First-principles data

Calculations on cyclo-C(CO)CHCHCHCH adsorbed on Ir(100) with r2SCAN+rVV10//rev-vdW-DF2 (remark: the same calculation in rev-vdW-DF2 missed its lab check on binding energies) yield a harmonic Gibbs free energy of adsorption at 10 Pa and 200 °C of -3.14 eV, a harmonic Gibbs free energy of adsorption at 10 Pa and 300 °C of -2.84 eV and a harmonic Gibbs free energy of adsorption at 10 Pa and 400 °C of -2.54 eV.
With rev-vdW-DF2, we obtain for the reaction Al(iPr-amd)I* → Al(iPr-amd)* + I* on Al/Cu-terminated η2-CuAl(001) (axes b < c < a) (iPr-amd: N,N'-diisopropylacetamidinate) (remark: this method puts whole depositions too far uphill) a reaction energy E_rxn, non-interacting separate adsorbates of 0.51 eV.
Calculations on the F–Ti complex (F_i–Ti_Zr) in monoclinic ZrO2 (charge -2, spin 1/2, about C1 symmetry, nucleus: O with 3 Zr at 2.13 to 2.20 Å and 1 Ti at 2.30 Å, 2.3 Å from the atom with the most spin) with HSE06 yield an isotropic ¹⁷O HFCC of -1.89 MHz, a ¹⁷O anisotropic HFCC A_aniso (A∥ = A_iso + 2A_aniso) of -1.54 MHz, a ¹⁷O quadrupole coupling constant of 0.69 MHz, an EFG asymmetry parameter η of 0.77, a ∫(ρ↑ − ρ↓) dV over the atom's Voronoi cell of 0.011 electrons and a local p-channel spin population (PAW-sphere projection) of 0.002 electrons.
Calculations on gaseous SnFI3 (name: fluorotriiodotin) with binary-encounter-Bethe (BEB) theory on G0W0 levels//ωB97X-D3(BJ) (remark: not checked against measurements) yield a total electron ionization cross section at 12 eV of 1.59 Å², a total electron ionization cross section at 15 eV of 5.22 Å², a total electron ionization cross section at 20 eV of 10.3 Å², a total electron ionization cross section at 30 eV of 16.2 Å², a total electron ionization cross section at 50 eV of 19.8 Å² and a total electron ionization cross section at 70 eV of 19.8 Å².
With r2SCAN on r2SCAN+rVV10 geometries, we obtain for Ta_Hf paired with N_O at the 180° ferroelectric domain wall on (100) in Pca2₁-HfO2 (with the tetragonal pattern reversed and the polar layers in register, charge 0, defect at (0, 0, 0) and (0.25, -0.25, 0.25) of the non-polar parent's cell, 3-fold O site, one defect per 51 Å² of wall, wall moving with oxygen crossing the cation plane) (remark: not checked against measurements; the wall slides freely from some places) an overall activation energy for the domain wall to cross the defect, easier direction of 0.266 eV and an Ea for domain-wall motion past the defect (overall, hard direction) of 0.333 eV.
With HISS, we obtain for Ga-on-Si substitution near the Si3N4/polar GaN interfaces (4.0 Å into the amorphous Si3N4 from interface 1, the Ga face, (0001), of GaN against Si3N4, at a site bonded to 4 N) (remark: one site in one model; a metastable level in HSE06; the same calculation in HSE06 missed its lab check) a thermodynamic charge transition level ε(0/-1) referenced to the GaN valence band maximum of 1.06 eV.
With r²SCAN, we obtain for the substitutional Rh-F pair (both on Cu sites) in Cu (Fm-3m) (108-site supercell, 2.97 Å apart, on lattice sites 2.53 Å apart, sharing no host neighbours) (remark: this method missed its lab check on indium's pairs in Cu and Ag) a pair binding energy (positive when binding is favorable) of -0.105 eV.
Calculations on a Pd interstitial defect (Pd_i) in rhombohedral LaAlO3 with DD-RSH-CAM (remark: a lower state may be missing; less sure for a partly filled d or f shell; r2SCAN misplaces the host's 4f levels; the host's gap may be too wide; this method missed its lab check) yield a charge-state transition level (+2/+1) referenced to the VBM of 3.32 eV, a charge-state transition level (+2/+1) under the CBM of 3.10 eV, a charge-state transition level (+1/0) referenced to the VBM of 4.34 eV and a charge-state transition level (+1/0) under the CBM of 2.08 eV.
With PBEsol, we obtain for rocksalt-structured AlN with 16.7% of its cation sites taken by Li and 16.7% by P (stress-free, one quasi-random Al32Li8P8N48 cell) (remark: the same calculation in r2SCAN+rVV10 missed its lab check) an energy relative to the wurtzite phase of 105.2 meV per formula unit.
With HSE06-D3//r2SCAN+rVV10, we obtain for ZnEt2 adsorbed on bare β-Si3N4(10-10) (coverage 0.76 per nm², reacted: split into ZnC2H5 (on N) and C2H5 (on Si), 1 Zn-C bond opened) (remark: not checked against measurements; other products may be lower) an energy of reactive adsorption from the gas phase, negative for exothermic adsorption of -5.31 eV.
With HSE06 on r2SCAN geometries, we obtain for a Zn atom (bonded to 4 O; 3.45 Å from the defect) at an O vacancy (charge 0; the missing O was bonded to 2 Ga and 1 Zn; nearest metals Ga at 1.6 Å, Ga at 1.9 Å, Zn at 2.6 Å, Ga at 3.0 Å and Ga at 3.1 Å) in a-In–Ga–Zn–O with cation ratio In:Ga:Zn = 1:2:1 (remark: such values missed their lab check; a learned potential made the glass) a ⁶⁷Zn NMR quadrupolar coupling parameter C_Q of -39.0 MHz.
With rev-vdW-DF2, we obtain for the HCl adsorbate on the NiSi(111) slab with mixed Ni–Si termination and a pre-existing H adlayer of 2.6 atoms/nm² (1.16 nm² cell) (remark: this method missed its lab check on clean surfaces) an adsorption energy E_ads (negative = bound) of -0.22 eV and a change in E_ads with respect to the pristine surface (positive = less strongly bound) of 0.05 eV.
Calculations on an O atom (bonded to 3 Ga; 2.64 Å from the defect) at an O vacancy holding one H (charge +1; as H on metal; the missing O was bonded to 2 Ga and 1 Zn; nearest metals Ga at 1.8 Å, Zn at 2.0 Å, Ga at 2.8 Å, Ga at 3.5 Å and Ga at 3.6 Å) in amorphous Ga-Zn-O with Ga:Zn = 1:1 with LAK on r2SCAN geometries (remark: such values missed their lab check; a learned potential made the glass) yield an oxygen-17 quadrupolar coupling C_Q of 3.81 MHz.
Calculations on the reaction Si3H8* → SiH3SiH2SiH2* + H* on Si-terminated PtSi(011) (axes b < a < c) precovered with 3.8 CH3 per nm² (1.58 nm² cell) with harmonic transition-state theory on rev-vdW-DF2 (remark: this method missed its lab check on clean surfaces' barriers) yield a log10 of the forward rate constant in s⁻¹ at 200 °C of 7.8, a log10 of the forward rate constant in s⁻¹ at 300 °C of 8.4, a log10 of the forward rate constant in s⁻¹ at 400 °C of 8.9 and a log10 of the site-normalized backward rate constant in s⁻¹ at unit coverages, 300 °C of -2.2.
With r²SCAN, we obtain for Pca2₁ ZrO2 with 6.25% Er on cation sites, compensated by vacancies on 1.56% of O sites ((111) film at -2% biaxial strain, one quasi-random Zr30Er2O63 cell, lowest unconstrained path found for polarization reversal in 32 formula units) (remark: not checked against measurements) a switching barrier Eb of 22.8 meV per formula unit.
Calculations on a Zn atom (with a share of the trapped electrons; neighbours O at 1.89, 1.96 and 2.49 Å; nearest metal Ga at 2.40 Å; 1.46 Å from the defect) at an O vacancy (charge 0; the missing O was bonded to 1 Ga and 2 Zn; nearest metals Zn at 1.5 Å, Ga at 1.7 Å, Zn at 1.9 Å, Ga at 3.2 Å and In at 3.6 Å) in a-In–Ga–Zn–O with cation ratio In:Ga:Zn = 1:4:1 with r2SCAN ΔSCF (remark: not checked against measurements; a learned potential made the glass; includes a lasting rearrangement of the glass) yield a ΔBE(Zn 2p) relative to the Zn mean in the defect-free film of 0.50 eV.
Calculations on a Zn atom (bonded to 4 O; 3.73 Å from the defect) at an O vacancy (charge 0; the missing O was bonded to 1 In and 2 Zn; nearest metals Zn at 1.2 Å, In at 1.8 Å, Zn at 2.5 Å, Zn at 3.3 Å and Zn at 3.3 Å) in amorphous In-Ga-Zn oxide (In:Ga:Zn = 2:1:3) with r²SCAN (remark: such values missed their lab check; a learned potential made the glass) yield a ⁶⁷Zn NMR quadrupolar coupling parameter C_Q of -22.2 MHz and an EFG asymmetry parameter η of 0.37.
With r²SCAN, we obtain for an O atom (bonded to 4 Zn; 3.46 Å from the defect) at interstitial H (charge -1; as a hydroxyl; nearest metals In at 2.5 Å, Zn at 2.5 Å, Zn at 2.6 Å, Zn at 2.6 Å and Zn at 2.7 Å) in amorphous In-Zn-O with In:Zn = 1:3 (remark: not checked against measurements; a learned potential made the glass; it may ionize in a larger cell; metals trap two of the electrons, and in HSE06 such forms are almost never as stable as charge +1; includes a lasting rearrangement of the glass; without the cell's charged background, about 0.2 eV higher per unit of positive charge; with the core hole its sign may differ) an O 1s binding energy shift in the initial-state approximation, relative to the O mean in the pristine film of -0.10 eV and an O 1s binding energy shift without final-state effects, relative to the same atom in the absence of the defect of -0.11 eV.
Calculations on a vacancy of Al next to interstitial H in θ-Al2O3 (C2/m) (charge +1, spin 3/2, on the Al site with 4 O at a mean 1.77 Å, about Cs symmetry, nucleus: H with 1 O at 0.96 Å, part of the defect, 6.31 Å from the atom with the most spin) with HSE06 yield a ¹H Fermi contact coupling of -0.02 MHz, an axial component b of the ¹H hyperfine tensor (with A∥ = a + 2b) of 0.86 MHz and a ∫(ρ↑ − ρ↓) dV over the atom's Voronoi cell of 0.000 electrons.
Calculations on the metal with the most spin at an O vacancy (charge +1) in amorphous In-Ga-O with In:Ga = 1:5 with r²SCAN (remark: not checked against measurements; a learned potential made the glass; this method's Ga and In couplings were 30 to 70% too small in two measured radicals; the isotropic part lacks core polarization; such forms are almost never the stable ones; some sites may ionize in a larger cell) yield a ⟨A_iso(¹¹⁵In)⟩ over 5 sites where that is In of 3690 MHz, a ¹¹⁵In isotropic hyperfine parameter a_iso (lower end of the range over 5 sites where that metal is In) of 2028 MHz, a highest ¹¹⁵In Fermi contact hyperfine coupling over 5 sites where the metal in question is In of 6729 MHz and a 1σ dispersion of A_iso(¹¹⁵In) among 5 sites where that is In of 1814 MHz.
Calculations on the band of the symmetric C-H stretch of CH2 bonded to C and N (one mode per cell) at the reacting site after the step O-H* + (O)2Hf(NEtMe)2* → (O)3Hf(NEtMe)* + HNEtMe (earlier: Hf(NEtMe)4 binds at O-H and loses NEtMe as HNEtMe, then the grafted group loses NEtMe as HNEtMe to another O-H) on amorphous SiO2 surface model (OH coverage = 4.1 nm⁻²) (1.5 nm² cell) with r2SCAN+rVV10 (remark: not checked against measurements; one small patch, and a learned potential made the glass; the product may have lower forms) yield an IIR per cell (E ⊥ surface) of 12 km/mol.
With harmonic transition-state theory on optB88-vdW//rev-vdW-DF2, we obtain for the reaction Mo(NH3)P(PF3)4* → Mo(NH3)P(PF3)3* + PF3* on Mo/N-terminated β-Mo2N(001) (remark: the same calculation in rev-vdW-DF2 missed its lab check on barriers) a log10 of the forward rate constant in s⁻¹ at 200 °C of 5.8, a log10 of the forward rate constant in s⁻¹ at 300 °C of 7.3, a log10 of the forward rate constant in s⁻¹ at 400 °C of 8.3 and a log10 of the site-normalized backward rate constant in s⁻¹ at unit coverages, 300 °C of -0.4.
Calculations on aqueous-phase Si–N bond cleavage by H2O in the silicon nitride model cluster Si(OH)3-NHSiH3 (2 further explicit waters, in pure water, associative path) with r2SCAN-D4/SMD//B3LYP-D4 (remark: this method missed its lab check; ωB97M-V's Si-N barriers are far below those from measured etch rates) yield an activation free energy at 25 °C (largest rise from the reactants or any earlier minimum) of 73.4 kJ mol⁻¹ and a base-10 logarithm of the per-bond Eyring rate (s⁻¹) in neat water at 25 °C of -0.1.
With r2SCAN+rVV10//rev-vdW-DF2, we obtain for the SiH2CH3 adsorbate on a tetragonal MoSi2(112) slab with Si termination and a pre-existing I adlayer of 5.6 atoms nm⁻² (1.24 nm² cell) (remark: the same calculation in rev-vdW-DF2 missed its lab check on clean surfaces; the layer rearranges into a higher form than its reference, and a lower one may exist; the search may have missed a lower arrangement of the layer) a formation energy E_f with respect to gaseous CH4, SiH4 and H2 of 0.20 eV and a change in E_ads with respect to the pristine surface (positive = less strongly bound) of 0.87 eV.
Calculations on an O atom (neighbours In at 2.01 Å (which has 6 O), In at 2.12 Å (6 O), In at 2.16 Å (5 O); 2.68 Å from the defect) at interstitial H (charge -1; as H on metal; nearest metals In at 1.8 Å, Zn at 1.9 Å, In at 2.8 Å, Zn at 2.9 Å and In at 2.9 Å) in amorphous In-Zn oxide (In:Zn = 5:1) with r²SCAN (remark: such values missed their lab check; a learned potential made the glass; usually not the lowest form at this charge) yield an oxygen-17 quadrupolar coupling C_Q of 3.10 MHz and an EFG asymmetry parameter η of 0.59.
With r2SCAN on HSE06 geometries, we obtain for the H–Ga complex (H_i–Ga_Mg) in rock-salt MgO (charge +1, spin 1/2, about C4v symmetry, nucleus: Mg with 6 O at 2.08 to 2.12 Å, 4.46 Å from the atom with the most spin, mean of 4 alike) (remark: this charge is never the stable one; the isotropic part lacks core polarization) an isotropic hyperfine constant a(²⁵Mg) of -3.48 MHz and a ²⁵Mg axial hyperfine parameter b (A∥ = a + 2b) of -0.30 MHz.
Calculations on the Si–Si complex (Si_Hf–Si_Hf) in HfSiO4 (I4_1/amd) (charge +2, C1 symmetry, local vibrational mode: the 2nd highest of 4 found about its light atoms, in a phonon gap) with r²SCAN (remark: further local modes may be missing) yield a KE(O)/KE(mode) for O at 1.60 Å from defect Si (lower ratio of 2 such atoms) of 0.04.
With RPBE on r2SCAN geometries, we obtain for a substitutional Be atom (Be_W) in W (Pm-3n) (the lowest of the inequivalent sites) (remark: not checked against measurements) a solution energy of Be relative to bulk Be of 0.98 eV.
Calculations on the N–F complex (N_O–F_O) in zircon-type ZrSiO4 (charge -1, spin 1/2, about Cs symmetry) with r2SCAN on HSE06 geometries (remark: this charge is never the stable one) yield a total spin population on the F atoms of 0.04 electrons, a total spin population on the N atoms of 0.00 electrons, a total spin population on the O atoms of 0.17 electrons, a total spin population on the Si atoms of 0.02 electrons and a total spin population on the Zr atoms of 0.78 electrons.
With r²SCAN, we obtain for the Ti–F complex (Ti_Si–F_C) in 4H-SiC (4H polytype, charge -1, on the C site with 4 Si at 1.89 Å and the Si site with 4 C at 1.89 to 1.90 Å, atom: Si with 1 F at 1.60 Å and 3 C at 1.83 to 1.84 Å, 1.6 Å from the defect) a ground-state Bader charge of Si of 2.86 e and a Bader charge difference Δq of Si (defective minus pristine crystal) of 0.12 e.
With RPBE//rev-vdW-DF2, we obtain for the reaction CoCp2(g) + 10 HCOOH(g) → Co(s) + 20 CO(g) + 15 H2(g) (remark: this method missed its lab check, putting depositions too far uphill) a reaction energy (electronic) of 19.45 eV, a ΔG_rxn (200 °C, each gas at 1 bar) of -0.39 eV, a ΔG_rxn (300 °C, each gas at 1 bar) of -3.71 eV and a ΔG_rxn (400 °C, each gas at 1 bar) of -7.05 eV.
With r2SCAN with semicore states, we obtain for a Ga atom (bonded to 4 O at 1.83 to 1.94 Å) in a-In–Ga–Zn–O with cation ratio In:Ga:Zn = 1:3:2 (defect-free, quenched sample 8) (remark: such values missed their lab check; a learned potential made the glass) a ⁷¹Ga NMR quadrupolar coupling parameter C_Q of -29.3 MHz.